Calculated properties

Calculations on the (001) face of GaY₅Te₄ (No. 87) with r²SCAN yield an adsorption energy of intact NH₃ (r²SCAN) of -1.06 eV.
Calculations on the (001) face of La₁₁Se₈S₈ (No. 81) with r²SCAN yield an adsorption energy of intact NH₃ (r²SCAN) of -0.90 eV.
With r²SCAN, we obtain for the (100) face of NdO (No. 225) an adsorption energy of intact NH₃ (r²SCAN) of -0.80 eV.
With r²SCAN, we obtain for the (010) face of Hf₂NbMo₂C₄H (No. 12) an adsorption energy of intact NH₃ (r²SCAN) of -1.02 eV.
With r²SCAN, we obtain for the (111) face of CrB-type NbB (No. 63) an adsorption energy of intact NH₃ (r²SCAN) of -1.23 eV.
Calculations on the (01-111) surface of Sc6As5Se (R3m) with r²SCAN yield an adsorption energy of intact NH₃ (r²SCAN) of -1.51 eV.